Calculated properties

InGaZnO₄ quenched into the amorphous state at 3 K ps⁻¹, O atom (bonded to 3 In; 3.92 Å from the defect) at an O vacancy holding one H (charge +1; as H on metal; the missing O was bonded to 1 In, 1 Ga and 2 Zn; nearest metals Ga at 1.9 Å, Zn at 2.1 Å, Zn at 2.5 Å, In at 2.6 Å and Ga at 3.5 Å)
functional: LAK on r2SCAN geometries
remark: such values missed their lab check; a learned potential made the glass
¹⁷O C_Q: 3.18 MHz

a-InGaO (In:Ga = 1:1), O atom (bonded to 1 In and 3 Ga; 2.56 Å from the defect) at interstitial H (charge -1; as H on metal; nearest metals Ga at 1.6 Å, Ga at 2.0 Å, Ga at 2.8 Å, In at 3.2 Å and In at 3.2 Å)
functional: HSE06 on r2SCAN geometries
remark: such values missed their lab check; a learned potential made the glass; usually not the lowest form at this charge
¹⁷O C_Q: 3.49 MHz

amorphous 1:2:1 indium-gallium-zinc oxide, O atom (bonded to 1 In and 2 Ga; 3.68 Å from the defect) at an O vacancy holding one H (charge -1; as H on metal; the missing O was bonded to 3 Ga; nearest metals Ga at 1.4 Å, Zn at 2.0 Å, Ga at 2.3 Å, Zn at 3.0 Å and Ga at 3.2 Å)
functional: LAK on r2SCAN geometries
remark: such values missed their lab check; a learned potential made the glass; metals trap two of the electrons, and in HSE06 such forms are almost never as stable as charge +1
¹⁷O C_Q: 5.30 MHz

amorphous 1:1:2 indium-gallium-zinc oxide, O atom (bonded to 1 In, 1 Ga and 1 Zn; 2.97 Å from the defect) at interstitial H (charge -1; as H on metal; nearest metals In at 1.8 Å, In at 1.9 Å, Zn at 2.2 Å, Zn at 2.9 Å and Zn at 3.2 Å)
functional: r2SCAN
remark: such values missed their lab check; a learned potential made the glass; usually not the lowest form at this charge; includes a lasting rearrangement of the glass; the sign means little, as η is near 1
¹⁷O C_Q: 3.57 MHz
η_Q: 0.94

amorphous 2:1:3 indium-gallium-zinc oxide, O atom (bonded to 2 In and 1 Ga at 1.87 to 2.15 Å), quenched sample no. 1, free of defects
functional: r2SCAN
remark: such values missed their lab check; a learned potential made the glass
¹⁷O C_Q: 4.20 MHz
η_Q: 0.27

amorphous 1:1:4 indium-gallium-zinc oxide, O atom (bonded to 1 Ga and 2 Zn; 2.07 Å from the defect) at interstitial H (charge +1; as a hydroxyl; nearest metals Zn at 2.3 Å, Zn at 2.5 Å, Zn at 2.5 Å, In at 2.6 Å and Ga at 2.7 Å)
functional: LAK on r2SCAN geometries
remark: such values missed their lab check; a learned potential made the glass
¹⁷O C_Q: 4.73 MHz

amorphous 5:1:6 indium-gallium-zinc oxide, O atom (bonded to 1 In and 3 Zn; 3.05 Å from the defect) at interstitial H (charge +1; as a hydroxyl; nearest metals Zn at 2.4 Å, Zn at 2.6 Å, In at 2.7 Å, In at 2.9 Å and Zn at 3.0 Å)
functional: HSE06 on r2SCAN geometries
remark: such values missed their lab check; a learned potential made the glass; the sign means little, as η is near 1
¹⁷O C_Q: -1.54 MHz

amorphous 4:1:1 indium-gallium-zinc oxide, O atom (bonded to 3 In and 1 Ga; 2.57 Å from the defect) at an O vacancy holding two H (charge 0; as two H on metals; the missing O was bonded to 4 In; nearest metals In at 2.2 Å, In at 2.2 Å, In at 2.2 Å, In at 2.3 Å and In at 3.7 Å)
functional: LAK on r2SCAN geometries
remark: such values missed their lab check; a learned potential made the glass; includes a lasting rearrangement of the glass
¹⁷O C_Q: -2.31 MHz